r2SCAN predicts that Ta2CN in #194 has a mean energy for a set of vacant lattice sites of 2.03 eV. r2SCAN predicts that Ir2Ga in #6 has a mean energy for a set of vacant lattice sites of 1.05 eV. r2SCAN gives CaGaAlSi in #156 a mean energy for a set of vacant lattice sites of 1.02 eV. r2SCAN gives Sr11Mg24Sb24 in #148 a mean energy for a set of vacant lattice sites of 2.00 eV. r2SCAN gives Zr2VAl3 in #166 a mean energy for a set of vacant lattice sites of 2.70 eV. r2SCAN predicts that ZrAl in #55 has a mean energy for a set of vacant lattice sites of 1.93 eV. r2SCAN predicts that ErZnGa in #186 has a mean energy for a set of vacant lattice sites of 2.17 eV. r2SCAN predicts that Ti4Mo2Tc3 in #164 has a mean energy for a set of vacant lattice sites of 2.75 eV. r2SCAN predicts that Ru5Si in #189 has a mean energy for a set of vacant lattice sites of 1.39 eV. PBEsol predicts that LaRuOsSi2 in #119 has a mean energy for a set of vacant lattice sites of 3.03 eV. r2SCAN predicts that Ca3AlGe2 in #62 has a mean energy for a set of vacant lattice sites of 1.15 eV. r2SCAN predicts that Hf3Nb2Si3 in #193 has a mean energy for a set of vacant lattice sites of 2.66 eV. r2SCAN gives BaLa3Sb3 in #161 a mean energy for a set of vacant lattice sites of 1.25 eV. r2SCAN gives Zr2MoRe2Os in Cmcm a mean energy for a set of vacant lattice sites of 2.96 eV. r2SCAN+rVV10 predicts that SrDy3Si4 in Pmmn has a mean energy for a set of vacant lattice sites of 1.74 eV. r2SCAN gives Re3MnIr4 in #51 a mean energy for a set of vacant lattice sites of 2.51 eV.